At the r²SCAN level, Al-site Y at an a+c mixed threading dislocation (TMD) in AlN (space group No. 186) (1/3⟨11-23⟩ dislocation on (1-100), line parallel to [0001], energetically preferred core among those found, defect–defect distance along the line 10.0 Å) shows a nearest-neighbor distance of Y at the dislocation core, charge state 0 of 2.23 Å, a Loewdin partial charge of the yttrium atom at the dislocation core, for overall defect charge 0 of 1.16 e, a distance r from the core center, most stable site, charge state 0 of 3.7 Å and an excess Voronoi volume of its most stable site in the clean dislocation core, for charge state 0 of 15.1 %.